First-principles data

formula	case	functional	remark	passivation reaction energy (negative if exothermic) exchanging atoms with rhombohedral Sb and Si (Fermi level at mid-gap of 4H-SiC) [eV]
a Si dangling bond (backed by two C and one N) with Sb in place of the Si near the interface of nitrided SiO2 on 4H-SiC(11-20)	0.7 Å into the 4H-SiC from interface 1	HISS	one site in one model; not checked against measurements	0.50